DFT results

formula & system & theory & remark & infrared intensity (per cell, summed over both in-plane directions) [km/mol] \\
\hline
(101)-oriented alpha-cristobalite SiO2 with 4.9 Q3 Si-OH surface sites per nm² & band of the bend of OH bonded to Zn (one mode per cell) at the reacting site before the step Zn-O-H* + Hf(NMe2)4 → Zn-O-Hf(NMe2)3* + HNMe2 (earlier: ZnMe2 binds at O-H and loses Me as CH4, then H2O replaces the grafted group's Me with OH, releasing CH4), 1.6 nm² cell & DFT-PBEsol & not checked against measurements; rough, from few k-points & 50 \\